First-principles data

Rb2RuCl4Br2 (I4/mmm)
functional: rMS-RPBEl
ΔEf: -1.10 eV per atom

IrF₄ (iridium tetrafluoride) (Fdd2, orthorhombic)
functional: PBEsol
ΔEf: -1.36 eV per atom